First-principles data

parallel bilayer of WSi2N4 in AbBcBbA AbBcBbA stacking, at +4% biaxial strain, sites lettered from the bottom, anions in capitals / HSE06-D3(BJ) on r2SCAN+rVV10 geometries (remark: not checked against measurements; sensitive to the layer spacing, which this method didn't relax) / energy relative to AbBcBbA BcCaCcB stacking: 111.42 meV per unit cell